VTiC (100) surface (space group I-4m2, no. 119), film thickness 4.1 Å by WC → N(E) within ~0.2 eV of E$_F$ 0.688 states/eV per atom
FeLiN (space group Pmn2$_1$, no. 31) by TM → N(E) within ~0.2 eV of E$_F$ 0.335 states/eV per atom
RuCo3Ni3 (space group R3m), (11-20) surface, 5.0 Å film by DFT-PBEsol → N(E) within ~0.2 eV of E$_F$ 1.530 states/eV per atom, spin polarization near the Fermi level -54.23 %, maximum site-projected spin moment 1.906 μ_B
Au$_2$V$_3$ (space group I4/mmm, no. 139) by DFT-HSE06 → N(E) within ~0.2 eV of E$_F$ 0.532 states/eV per atom
Rh2CuAl3 (space group P4/mmm), (110) surface, 8.3 Å film by vdW-DF-cx → N(E) within ~0.2 eV of E$_F$ 0.496 states/eV per atom
WIr2Al8 (space group Immm), (001) surface, 11.0 Å film by DFT-PBEsol → N(E) within ~0.2 eV of E$_F$ 0.403 states/eV per atom
Au$_2$Ca$_4$Ge (10-11) surface (space group R-3m, no. 166), film thickness 4.3 Å by DFT-HSE06 → N(E) within ~0.2 eV of E$_F$ 0.813 states/eV per atom
Sn$_6$CuNi (11-20) surface (space group R-3, no. 148), film thickness 9.3 Å by DFT-r2SCAN (remark: doubtful) → N(E) within ~0.2 eV of E$_F$ 0.327 states/eV per atom
copper peroxide (CuO$_2$) (space group R-3m, no. 166), isolated sheet, 2 layers thick by r2SCAN+D4 → N(E) within ~0.2 eV of E$_F$ 1.180 states/eV per atom
Al$_3$Ru$_6$TaTi$_2$ (10-10) surface (space group P-3m1, no. 164), film thickness 3.7 Å by DFT-PBEsol → N(E) within ~0.2 eV of E$_F$ 1.015 states/eV per atom
NaCl-type americium phosphide (110) surface, film thickness 10.0 Å by PBEsol+SOC → N(E) within ~0.2 eV of E$_F$ 1.818 states/eV per atom, maximum site-projected spin moment 5.956 μ_B, max. abs. orbital moment on a single atom 1.191 μ_B
ScPdP (space group P-62m), (10-10) surface, 11.3 Å film by r2SCAN+SOC → N(E) within ~0.2 eV of E$_F$ 0.646 states/eV per atom
Ru$_2$WSi (110) surface (space group P4/mmm, no. 123), film thickness 8.1 Å by DFT (LDA) → N(E) within ~0.2 eV of E$_F$ 0.774 states/eV per atom
PdMn$_2$Sc$_3$Ge$_3$ (space group Amm2, no. 38) by DFT-HSE06 (remark: not the ground state) → N(E) within ~0.2 eV of E$_F$ 0.240 states/eV per atom, spin polarization near the Fermi level 26.13 %, maximum site-projected spin moment 3.881 μ_B
Fe$_2$MnF$_8$ (101) surface (space group I-42m, no. 121), film thickness 8.7 Å by WC (remark: not the ground state) → N(E) within ~0.2 eV of E$_F$ 0.399 states/eV per atom, spin polarization near the Fermi level -20.66 %, maximum site-projected spin moment 4.657 μ_B
Co$_2$AsTe$_2$ (space group P6$_3$/mmc, no. 194), isolated sheet, 3 layers thick by r2SCAN+rVV10 → N(E) within ~0.2 eV of E$_F$ 0.448 states/eV per atom